| Formula | Space group | Case | Method | Result | measured |
|---|---|---|---|---|---|
| tetragonal germanium oxide | - | +1.5% (100) biaxial strain | PBEsol | G_VRH 129.8 GPa; isotropic Young's modulus in the Voigt–Reuss–Hill (VRH) scheme 324.1 GPa; strain-induced change in total energy 5.011 meV per atom; direction-averaged in-plane stress σ_ip (positive for tension) 5.769 GPa; Poisson's ratio (Hill) 0.249 | unstrained GeO2 (rutile, P42/mnm): Poisson's ratio 0.256 (293 K, Hill average of single-crystal elastic constants, ultrasonic pulse); unstrained GeO2 (tetragonal, P42/mnm): shear modulus 150 GPa (isotropic average), Young's modulus 378 GPa (isotropic average) |
| MoWC₂ | P-3m1, trigonal | - | PW91 | density of states N(E) averaged over approximately E_F ± 0.2 eV 0.332 states/eV per atom; avg. Fermi velocity v_F 3.599 10⁵ m/s | - |